First-principles data

compound & symmetry & case & functional & remark & result \\
\hline
Al-doped m-Hf₀.₅Zr₀.₅O₂ (P21/c), 6.25 cat% Al, with 1.56% compensating O vacancies & - & Hf₁₅Zr₁₅Al₂O₆₃ SQS supercell, one configuration, matched to the polar phase's (001) plane at +1% biaxial strain, own lowest-energy orientation & r2SCAN+rVV10 & - & volume per cation site 34.12 Å³; mean in-plane stress (positive if tensile) -3.5 GPa \\
monoclinic HfO2 & P21/c & In on Hf's site next to a vacancy of O, charge 0, spin 1/2, on the O site with 3 Hf at a mean 2.08 Å, about C1 symmetry, nucleus: In with 5 O at 2.12 to 2.32 Å, part of the defect and with the most spin & r2SCAN on HSE06 geometries & this charge is never the stable one; the isotropic part lacks core polarization & isotropic ¹¹⁵In hyperfine coupling a 2975 MHz; axial ¹¹⁵In hyperfine coupling b (A∥ = a + 2b) 71.1 MHz \\
La-doped ZnO (P63mc, 2.78% of Zn sites substituted, 1.2×10²¹ cm⁻³) & - & periodically doped with neutral impurities, r2SCAN cell parameters from before doping, excluding SOC & r²SCAN & the same calculation in HSE06 missed its lab check & rise of the absorption edge (undoped host with as many electrons in rigid bands) 1.353 eV; optical effective mass (undoped host with as many electrons in rigid bands) 0.470 m_e; unscreened plasma energy (undoped host with as many electrons in rigid bands) 1.86 eV \\
clean Si₀.₇₅Ge₀.₂₅(001)-(2×1), coherently strained to the Si lattice constant (−1.0%) & - & reaction BH3(g) → BH2* + H* (dissociative adsorption; BH2 goes to the Ge atom and H to the Si atom) at the two atoms of one dimer (bare Si and bare Ge), 2.36 nm² surface cell & HSE06-D3(BJ)//r2SCAN+rVV10 & r2SCAN+rVV10 missed its lab check on barriers; one random arrangement of the alloy; other bonds change too & reverse barrier 0.13 eV \\
HfF₄ + AsH₃ dissociation channel of the isolated HfF₄(AsH₃) molecule & - & - & ωB97M-V//ωB97X-D3(BJ) & not checked against measurements & bond dissociation energy at 0 K 0.31 eV \\
the 180° domain wall on (10-10) in wurtzite Al0.833Gd0.167N & - & the zigzag inversion boundary IDB*, one random arrangement of 216 sites & r2SCAN on r2SCAN+rVV10 geometries & not checked against measurements & wall energy 184 mJ/m²; mean barrier for the wall to move one step, held flat 507 mJ/m² \\
non-crystalline Si₃N₄ with 4.3 surface NH₂ and 4.3 surface NH per square nanometer & - & Mo(CO)6 adsorbed on a full inhibitor layer of pivalic acid (bound by tBuCOOH + NH2* → C5H9O2* + NH3; 3.4 per nm²), less one molecule per cell,, 1.16 nm² supercell & rev-vdW-DF2//r2SCAN+rVV10 & not checked against measurements; one patch of a glass that a learned potential made; the slab has a lower form & molecular adsorption energy (negative if bound) -0.51 eV \\
atomic H adsorbed on α-cristobalite SiO2(101) with 4.9 single silanols per nm² & - & coverage of 0.61 × 10¹⁴ cm⁻² & RPBE-D3//r2SCAN+rVV10 & the same calculation in r2SCAN+rVV10 missed its lab check & adsorption energy (negative if bound) -0.04 eV; adsorption energy (against half a free H2 molecule) 2.24 eV \\